DFT results

SrGdBi in I4/mmm by DFT (PBEsol) → magnetization M 2.6 Bohr magnetons per atom
TiNbMo in Fmm2 by r2SCAN meta-GGA → magnetization M 0.0 Bohr magnetons per atom